Computed values

formula & case & theory & remark & result \\
\hline
aqueous Zr(OH)3-OZr(OH)3 + H3PO4 reaction (Zr–O cleavage, ZrO2 cluster model) & 1 further explicit water, etchant at 1 mol/L, an alternative to the lowest path found, a path on which the metal first binds the new group & r2SCAN-D4/SMD//B3LYP-D4 & this method missed its lab check; the metal has fewer neighbors than in many solids, so may react far more easily than its film; the metal may hold too few waters; ωB97M-V's barriers on metals are below measured ones; forms with a further bridge, which can be much lower, were left out & Δ‡G at 25 °C (greatest increase from the reactants or any preceding local minimum) 53.3 kJ/mol \\
the aqueous cleavage of the Si-O bond of Si(OSiH3)(OH)2-OH (a cluster model of SiO2) by HF with HCl & 3 further explicit waters, etchant at 1 mol/L, its parts already together, an alternative to the lowest path found, associative path & DLPNO-CCSD(T)/CBS//B3LYP-D4 plus ωB97M-V/SMD solvation & this method missed its lab check & Δ‡G at 25 °C (greatest increase from the reactants or any preceding local minimum) 64.0 kJ/mol \\
splitting of the germanium–hydrogen bond of Ge(GeH3)(SiH3)2–H (a cluster mimicking SiGe) by the HF2⁻ anion in water & 3 further explicit waters, etchant at 1 mol/L, direct path with no adduct & PBE0-D3(BJ)/SMD//B3LYP-D4 & this method missed its lab check; ωB97M-V's barriers for Ge and SiGe are far above those from measured etch rates & Δ‡G at 25 °C (greatest increase from the reactants or any preceding local minimum) 139.0 kJ/mol; log10 of the per-bond transition state theory rate in s⁻¹ at 25 °C in 1 M etchant -11.6 \\
solution-phase oxidation of the Ge-Ge linkage of GeH2(OH)-GeH3 (a molecular cluster representing germanium) by H2O2 together with F⁻ in water & 3 further explicit waters, etchant at 1 mol/L, its parts already together, an alternative to the lowest path found, multistep oxidation & ωB97M-V/SMD//B3LYP-D4 & this method missed its lab check; rough, as a constrained structure stands in for a saddle; probably too high, as this functional overestimates saddles with a long O-O bond; ωB97M-V's barriers for Ge and SiGe are far above those from measured etch rates & Δ‡G at 25 °C (greatest increase from the reactants or any preceding local minimum) 139.6 kJ/mol \\
the aqueous cleavage of the Si-Si bond of SiH2F-SiH3 (a cluster model of silicon) by acid hydrolysis with H3O⁺ & 3 further explicit waters, etchant at 1 mol/L, an alternative to the lowest path found, direct path with no adduct & ωB97M-V/SMD//B3LYP-D4 & this method missed its lab check; probably too high, as the hydronium must stay beside the bond & Δ‡G at 25 °C (greatest increase from the reactants or any preceding local minimum) 156.8 kJ/mol \\
the aqueous cleavage of the Si-Si bond of SiH(SiH3)2-SiH3 (a cluster model of silicon) by HF & 2 further explicit waters, etchant at 1 mol/L, an alternative to the lowest path found, associative path & r2SCAN-D4/SMD//B3LYP-D4 & this method missed its lab check & Δ‡G at 25 °C (greatest increase from the reactants or any preceding local minimum) 133.3 kJ/mol \\
aqueous Si(GeH3)(OH)2-GeH3 + HF reaction (Si–Ge cleavage, SiGe cluster model) & 6 further explicit waters, etchant at 1 mol/L, associative path & PBE0-D3(BJ)/SMD//B3LYP-D4 & this method missed its lab check; ωB97M-V's barriers for Ge and SiGe are far above those from measured etch rates & Δ‡G at 25 °C (greatest increase from the reactants or any preceding local minimum) 57.6 kJ/mol; log10 of the per-bond transition state theory rate in s⁻¹ at 25 °C in 1 M etchant 2.7 \\
aqueous Ge(OH)F2-OSiH3 + HF reaction (Ge–O cleavage, SiGe oxide cluster model) & 3 further explicit waters, etchant at 1 mol/L, an alternative to the lowest path found, associative path & ωB97M-V/SMD//B3LYP-D4 & this method missed its lab check & Δ‡G at 25 °C (greatest increase from the reactants or any preceding local minimum) 49.6 kJ/mol \\
HF2⁻-mediated Si–O bond scission in the SiO2 model cluster SiF3-OSi(OH)F2 in water & 3 further explicit waters, etchant at 1 mol/L, associative path & PBE0-D3(BJ)/SMD//B3LYP-D4 & this method missed its lab check & activation free energy at 25 °C (largest rise from the reactants or any earlier minimum, on or off the pathway) 30.1 kJ/mol; log10 of the per-bond transition state theory rate in s⁻¹ at 25 °C in 1 M etchant 7.5 \\
aqueous cleavage of the Si-O bond of Si(OH)3-OGe(OH)3 (a cluster model of SiGe's oxide) by HF with H3PO4 & 3 further explicit waters, etchant at 1 mol/L, its parts already together, an alternative to the lowest path found, associative path & r2SCAN-D4/SMD//B3LYP-D4 & this method missed its lab check & Δ‡G at 25 °C (greatest increase from the reactants or any preceding local minimum) 49.0 kJ/mol \\
the aqueous cleavage of the Si-O bond of SiF-O at a corner of the cube Si8O12, whose other corners bear H (a cluster model of SiO2) by HF & 3 further explicit waters, etchant at 1 mol/L, associative path & r2SCAN-D4/SMD//B3LYP-D4 & this method missed its lab check & Δ‡G at 25 °C (greatest increase from the reactants or any preceding local minimum) 58.0 kJ/mol; log10 of the per-bond transition state theory rate in s⁻¹ at 25 °C in 1 M etchant 2.6 \\
H3O⁺-assisted hydrolysis of SiF3–OSi(OH)3 (a cluster mimicking SiO2) at the Si–O bond in water & 6 further explicit waters, etchant at 1 mol/L, associative path & LC-ωPBE-D3(BJ)/SMD//B3LYP-D4 & this method missed its lab check; probably too high, as the hydronium must stay beside the bond & Δ‡G at 25 °C (greatest increase from the reactants or any preceding local minimum) 46.6 kJ/mol; log10 of the per-bond transition state theory rate in s⁻¹ at 25 °C in 1 M etchant 4.6 \\